Calculated properties

| compound | symmetry | system | theory | result |
|---|---|---|---|---|
| C11H9CuIN3O | No. 2 | - | r2SCAN+rVV10 | shear modulus 3.8 GPa; Young's modulus 10.2 GPa; Poisson ratio 0.36; density 2.13 g/cm³; hydrostatic bulk modulus 11.1 GPa; universal anisotropy index 9.3 |
| HfSiTi2 | No. 63 | - | DFT (r2SCAN) | permittivity at 633 nm (ε1) -3.2; permittivity at 633 nm (ε2) 19 |
| Ag3Al5Ca | No. 63 | - | DFT (r2SCAN) | mean Bader charge (Ca) 1.45 e; mean Bader charge (Ag) -1.99 e; mean Bader charge (Al) 0.90 e |
| AlGa3Ir4La2 | No. 115 | - | DFT (r2SCAN) | volume 18.9 Å³ per atom |
| LaNi2Sc | No. 38 | - | DFT (r2SCAN) | reflectance (450 nm) 54 %; reflectance (550 nm) 54 %; reflectance (633 nm) 53 %; reflectance (650 nm) 53 % |
| Li4PtRuO6 | C2 | - | DFT (r2SCAN) | sizes of spin moments (with spin-orbit coupling, Ru) 1.15 μB |
| Ge2HfNi | No. 129 | - | DFT (r2SCAN) | interband ε2 (3 eV) 13; interband ε2 (5 eV) 10 |
| AgAlV | No. 129 | - | DFT (r2SCAN) | permittivity at 633 nm (ε1) 7.4; permittivity at 633 nm (ε2) 22 |
| FeIrRuTa | No. 47 | 193Ir Mössbauer parameters | DFT (r2SCAN) | isomer shift against Ir metal (Ir) 1.09 mm/s |
| O6Pd2Rb2Zn | No. 12 | - | DFT (r2SCAN) | electron density of states mass 3.4 m_e; effective density of conduction states at 300 K 1.6e+20 per cm³; distance to the next conduction band 0.32 eV; hole mass 4.6 m_e; hole density of states mass 13 m_e; effective density of valence states at 300 K 1.2e+21 per cm³ |
| MnPt14Ga | Amm2 | - | DFT (r2SCAN) | electrons per atom (filled shells, Ga 4p) 2.3; band centre from the Fermi level (filled shells, Ga 4p) -4.78 eV |
| C7H6BrNO | No. 14 | - | r2SCAN+rVV10 | volume 10.6 Å³ per atom |
| BiSbTi2 | No. 57 | - | DFT (r2SCAN) | electrons per atom (filled shells, Ti 3d) 2.9; band centre from the Fermi level (filled shells, Ti 3d) -1.78 eV; electrons per atom (filled shells, Bi 6s) 1.7; band centre from the Fermi level (filled shells, Bi 6s) -11.34 eV; electrons per atom (filled shells, Bi 6p) 3.7; band centre from the Fermi level (filled shells, Bi 6p) -2.91 eV |
| CaF5Sb | No. 9 | - | DFT (r2SCAN) | electron density of states mass 1.7 m_e; effective density of conduction states at 300 K 5.7e+19 per cm³; distance to the next conduction band 0.76 eV; hole mass 5.8 m_e; hole density of states mass 16 m_e; effective density of valence states at 300 K 1.7e+21 per cm³ |
| BaCu2Sr3 | No. 12 | - | r2SCAN+rVV10 | field gradient Vzz (Ba) -4.97 ×10²¹ V/m²; field gradient's asymmetry (Ba) 0.51; quadrupole coupling size (Ba) 28.3 MHz; highest NQR line (Ba) 14.8 MHz |
| C2RhSeTi4 | No. 187 | - | DFT (r2SCAN) | mean interband ε2 from 800 to 2500 nm 39 |
| Ti5W | No. 189 | - | DFT (r2SCAN) | states at Fermi level with spin-orbit coupling 1.38 per eV per atom; cohesive energy with spin-orbit coupling 5.01 eV/atom |
| Cs2RbKV2O7 | C2/m | - | r2SCAN shifted to the HSE06 gap | refractive index at 589 nm (at 36° from c) 1.75; refractive index at 589 nm (along b) 1.84; refractive index at 589 nm (at 23° from a) 1.85 |
| Ga5MoRu6 | No. 71 | - | DFT (r2SCAN) | unscreened plasma energy of free electrons 3.66 eV; least unscreened plasma energy over polarisations 2.74 eV; lowest plasmon 21.76 eV; sunlight absorbed by an opaque piece 45 %; daylight through a 10 nm film 18 %; width of hyperbolic range 0.00 eV |
| Te8V5 | No. 12 | - | r2SCAN+rVV10 | sizes of spin moments (with spin-orbit coupling, V) 1.95 μB; sizes of spin moments (with spin-orbit coupling, Te) 0.16 μB; net spin moment (with spin-orbit coupling) 9.39 μB per formula unit |
| AuNa2Sb2 | No. 12 | - | r2SCAN+rVV10 | absorption of a small sphere in water (400 to 700 nm) 13 μm²/μm³; absorption of a small sphere in water (700 to 1350 nm) 9.1 μm²/μm³ |
| BaCl8In2Zr | No. 10 | - | r2SCAN+rVV10 | electron mass within layers 3.6 m_e; electron density of states mass 3.3 m_e; effective density of conduction states at 300 K 1.5e+20 per cm³; distance to the next conduction band 0.05 eV; hole mass 1.1 m_e; hole mass within layers 0.92 m_e |
| HfRu4Sn3 | No. 139 | - | DFT (r2SCAN) | electrons per atom (filled shells, Hf 5d) 2.9; band centre from the Fermi level (filled shells, Hf 5d) -3.58 eV; electrons per atom (filled shells, Ru 4d) 7.6; band centre from the Fermi level (filled shells, Ru 4d) -2.95 eV; electrons per atom (filled shells, Sn 5s) 1.2; band centre from the Fermi level (filled shells, Sn 5s) -9.27 eV |
| HfO6PdSr2 | No. 225 | - | DFT (r2SCAN) | electron density of states mass 4.3 m_e; effective density of conduction states at 300 K 2.3e+20 per cm³; distance to the next conduction band 0.00 eV; hole mass 2.6 m_e; hole density of states mass 12 m_e; effective density of valence states at 300 K 1e+21 per cm³ |
| Ag2BaBr8Mn | No. 2 | - | r2SCAN+U+rVV10 | formation energy -1.05 eV per atom |
| kagome FeSn | P6/mmm | - | DFT (r2SCAN) | states at the Fermi level per eV per atom of its element (Fe 3d) 0.48; states at the Fermi level per eV per atom of its element (Sn 5s) 0.062; states at the Fermi level per eV per atom of its element (Sn 5p) 0.30 |
| Ge6Mn4Sc | No. 121 | - | DFT (r2SCAN) | plasma frequency 1.13 eV; rms Fermi velocity 1.79 ×10⁵ m/s; resistivity times mean free path 78.0 ×10⁻¹⁶ Ω m²; lowest plasma frequency 1.07 eV; highest plasma frequency 1.25 eV; resistivity times mean free path along best axis 64.2 ×10⁻¹⁶ Ω m² |
| CsTlRhF6 | P312 | - | DFT (r2SCAN) | electrons per atom (filled shells, Rh 4d) 6.8; band centre from the valence band top (filled shells, Rh 4d) -2.80 eV; electrons per atom (filled shells, F 2p) 5.6; band centre from the valence band top (filled shells, F 2p) -3.90 eV |
| Ba8Ga2Sn | No. 12 | - | DFT (r2SCAN) | states at Fermi level with spin-orbit coupling 0.43 per eV per atom |
| Br3Lu2 | No. 12 | - | hybrid DFT (HSE06) | calculated band gap 1.26 eV |
| Pb2CdUO6 | P21/c | - | DFT (r2SCAN) | shear modulus 33.2 GPa; Young's modulus 84.5 GPa; Poisson ratio 0.27; density 9.28 g/cm³; hydrostatic bulk modulus 58.7 GPa; universal anisotropy index 0.41 |
| AlNb5Ta6 | No. 71 | - | DFT (r2SCAN) | interband ε2 (0.5 eV) 156; interband ε2 (0.75 eV) 117; interband ε2 (1 eV) 72; interband ε2 (1.25 eV) 46; interband ε2 (1.5 eV) 28; interband ε2 (2 eV) 15 |